Computed values

wurtzite GaN (space group P63mc) / revPBE+D3 (remark: the highest polar mode's) / ν_TO(Γ) 546 cm⁻¹ [experiment: zone-centre TO phonon = 532 cm⁻¹ (wurtzite, 298 K, A1, Raman)]
Ag2WO4 (space group Pnn2) / r2SCAN+D3 (remark: the highest polar mode's) / ν_TO(Γ) 890 cm⁻¹
huebnerite MnWO4 / r2SCAN+rVV10 (remark: the highest polar mode's) / ν_TO(Γ) 831 cm⁻¹
wolframite NiWO4 / revPBE (remark: the highest polar mode's) / ν_TO(Γ) 793 cm⁻¹
zinc-blende BP (space group F-43m) / DFT (PBE) / ν_TO(Γ) 800 cm⁻¹ [experiment: zone-centre TO phonon = 101.7 meV (zincblende, 300 K)]
rock-salt SrS (space group Fm-3m) / B3LYP / ν_TO(Γ) 170 cm⁻¹ [experiment: zone-centre TO phonon = 185 cm⁻¹]
zircon-type ScPO4 (space group I41/amd) / PBE0 (remark: the highest polar mode's) / ν_TO(Γ) 1091 cm⁻¹
delafossite CuInO2 / r2SCAN meta-GGA (remark: the highest polar mode's) / ν_TO(Γ) 624 cm⁻¹
rock-salt RbBr (space group Fm-3m) / rVV10 / ν_TO(Γ) 95.9 cm⁻¹ [experiment: zone-centre TO phonon = 10.9 meV]
B1 RbCl / DFT-LDA / ν_TO(Γ) 132 cm⁻¹ [experiment: zone-centre TO phonon = 116 cm⁻¹ (infrared reflectivity oscillator fit)]
YbPO4 (space group I41/amd) / r2SCAN+rVV10 (remark: the highest polar mode's) / ν_TO(Γ) 1063 cm⁻¹
RbCoF3 (space group Pm-3m) / r2SCAN+D4 (remark: the highest polar mode's) / ν_TO(Γ) 391 cm⁻¹
rock-salt NaF / BEEF-vdW / ν_TO(Γ) 224 cm⁻¹ [experiment: zone-centre TO phonon = 244 cm⁻¹ (cubic)]
LiV3O8 (space group P21/m) / r2SCAN+D4 (remark: the highest polar mode's) / ν_TO(Γ) 1053 cm⁻¹
sphalerite-type CdTe / PET-OMat, harmonic, on a structure that the potential relaxed and DFT didn't / ν_TO(Γ) 130 cm⁻¹ [experiment: zone-centre TO phonon = 140 cm⁻¹ (cubic)]
c-BAs / PBE0 / ν_TO(Γ) 721 cm⁻¹ [experiment: zone-centre TO phonon = 695 cm⁻¹ (zinc blende, Raman scattering)]